Computed values

Compound & Symmetry & Functional & Result \\
\hline
rhombohedral Sn₄Pt₂Ni & R-3m, No. 166 & r2SCAN & average Ni Bader charge -0.21 e; average Pt Bader charge -1.21 e; average Sn Bader charge 0.66 e \\
hexagonal AlNi₂Si & P6₃/mmc, No. 194 & r2SCAN & average Ni Bader charge -1.17 e; average Al Bader charge 2.05 e; average Si Bader charge 0.28 e \\
triclinic C₃₀H₂₂Fe₂N₄O₄ & P-1, No. 2 & r2SCAN+rVV10 & average N Bader charge -1.55 e; average H Bader charge 0.09 e; average Fe Bader charge 0.82 e; average C Bader charge 0.25 e; average O Bader charge -1.22 e \\
tetragonal TlRbSe₂ & I4/mcm, No. 140 & r2SCAN+rVV10 & average Rb Bader charge 0.80 e; average Tl Bader charge 0.73 e; average Se Bader charge -0.76 e \\
triclinic C₁₁H₁₇FN₈O₃ & P-1, No. 2 & r2SCAN+rVV10 & average C Bader charge 0.96 e; average H Bader charge 0.27 e; average O Bader charge -1.27 e; average N Bader charge -1.33 e; average F Bader charge -0.69 e \\
orthorhombic C₁₀H₆Cl₂O₂ & P2₁2₁2₁, No. 19 & r2SCAN+rVV10 & average C Bader charge 0.13 e; average H Bader charge 0.25 e; average O Bader charge -1.19 e; average Cl Bader charge -0.24 e \\
monoclinic Al₂GaZnAg & P2₁/m, No. 11 & r2SCAN & average Ag Bader charge -0.87 e; average Zn Bader charge -0.12 e; average Ga Bader charge -0.50 e; average Al Bader charge 0.75 e \\
orthorhombic Fe₄SrBaO₈ & Imm2, No. 44 & r2SCAN+U & average Ba Bader charge 1.65 e; average Sr Bader charge 1.65 e; average Fe Bader charge 1.77 e; average O Bader charge -1.30 e \\
cubic ZnRh₂Ta & Fm-3m, No. 225 & r2SCAN & average Ta Bader charge 1.51 e; average Rh Bader charge -0.91 e; average Zn Bader charge 0.31 e \\
monoclinic InMnLiI₄ & P2₁/m, No. 11 & r2SCAN+U+rVV10 & average Li Bader charge 0.90 e; average Mn Bader charge 1.16 e; average In Bader charge 0.68 e; average I Bader charge -0.68 e \\
orthorhombic Al₄Ga₃ & Immm, No. 71 & r2SCAN & average Ga Bader charge -0.59 e; average Al Bader charge 0.44 e \\
cubic GaRuMnTi & F-43m, No. 216 & r2SCAN & average Ti Bader charge 1.27 e; average Mn Bader charge 0.15 e; average Ru Bader charge -1.31 e; average Ga Bader charge -0.11 e \\
GdWO4Cl & C2/m & r2SCAN & average Gd Bader charge 2.26 e; average W Bader charge 3.00 e; average O Bader charge -1.13 e; average Cl Bader charge -0.74 e \\
orthorhombic Fe₅B₆ & Cmmm, No. 65 & r2SCAN & average Fe Bader charge 0.58 e; average B Bader charge -0.48 e \\
monoclinic SnNpNa₂S₄ & P2/m, No. 10 & r2SCAN & average Na Bader charge 0.87 e; average Np Bader charge 2.01 e; average Sn Bader charge 1.11 e; average S Bader charge -1.21 e \\
La7Ru2Au2 & Imm2 & r2SCAN & average La Bader charge 1.02 e; average Ru Bader charge -1.94 e; average Au Bader charge -1.62 e \\
monoclinic CoV₂Ge & P2₁/m, No. 11 & r2SCAN & average V Bader charge 0.73 e; average Co Bader charge -0.58 e; average Ge Bader charge -0.89 e \\
rhombohedral Ti₂Mn₂LaSr₃O₁₂ & R-3m, No. 166 & r2SCAN+U & average Sr Bader charge 1.63 e; average La Bader charge 2.18 e; average Mn Bader charge 1.93 e; average Ti Bader charge 2.37 e; average O Bader charge -1.31 e \\
Sc5MgAg4 & P4/mmm & r2SCAN & average Sc Bader charge 1.44 e; average Mg Bader charge -0.40 e; average Ag Bader charge -1.70 e \\
orthorhombic KFrSb₃ & Fmmm, No. 69 & r2SCAN+rVV10 & average Fr Bader charge 0.73 e; average K Bader charge 0.78 e; average Sb Bader charge -0.50 e \\
monoclinic In₂Au₈Y & C2/m, No. 12 & r2SCAN & average Y Bader charge 1.86 e; average Au Bader charge -0.43 e; average In Bader charge 0.81 e \\
tetragonal SnAl₂Zn₂ & I4/mmm, No. 139 & r2SCAN & average Zn Bader charge -0.88 e; average Al Bader charge 0.78 e; average Sn Bader charge 0.21 e \\
orthorhombic KNb₃O₁₂Te₂ & Pbcm, No. 57 & r2SCAN & average K Bader charge 0.90 e; average Nb Bader charge 2.89 e; average Te Bader charge 2.43 e; average O Bader charge -1.20 e \\
PrMo6S8 & R-3 & r2SCAN & average Pr Bader charge 2.02 e; average Mo Bader charge 0.99 e; average S Bader charge -0.99 e \\